rev-vdW-DF2 predicts that the CH<sub>3</sub>CHOH adsorbate on Ru(0001) with an existing adlayer of 1.9 C5H4Me per nm² (cell cross-section 1.59 nm^2) (remark: this method missed its lab check on clean surfaces; the clean surface's cell may differ in width) has a change in adsorption energy from the clean surface (positive if weaker) of 0.16 eV. optB88-vdW//rev-vdW-DF2 gives Rh(CH2CHCH2)(CO)2 adsorbed on Rh(211) precovered with 7.5 CO per nm² (1.07 nm² cell) (remark: the same calculation in rev-vdW-DF2 missed its lab check on clean surfaces; the layer rearranges into a higher form than its reference, and a lower one may exist; it binds differently on the clean surface) a change in adsorption energy from the clean surface (positive if weaker) of 1.77 eV. rev-vdW-DF2 predicts that NO adsorbed on C<sub>6</sub>H<sub>6</sub>-precovered Mo(110) with 1.7 C<sub>6</sub>H<sub>6</sub> per nm² (cell cross-section 1.75 nm^2) (remark: this method missed its lab check on clean surfaces; the clean surface's cell may differ in width) has a change in adsorption energy from the clean surface (positive if weaker) of -0.14 eV.